1. L21 Au₂HfIn, (111) slab: PBE work function 4.6 eV